{"compound": "ZnHg3S2Se2", "space_group": "Fmm2", "method": "PBEsol", "lowest Γ-point phonon frequency excluding acoustic modes (imaginary reported as negative) [cm^-1]": 24.61}
{"compound": "NbV5", "space_group": "P-3m1", "method": "PBEsol", "lowest Γ-point phonon frequency excluding acoustic modes (imaginary reported as negative) [cm^-1]": 141.1}
{"compound": "Y3NiIn5", "space_group": "P-62m", "method": "r2SCAN", "lowest Γ-point phonon frequency excluding acoustic modes (imaginary reported as negative) [cm^-1]": 80.08}
{"compound": "RuCoGe2Si2", "space_group": "R-3m", "method": "SevenNet-l3i5 (machine-learned potential)", "lowest Γ-point phonon frequency excluding acoustic modes (imaginary reported as negative) [cm^-1]": 110.2}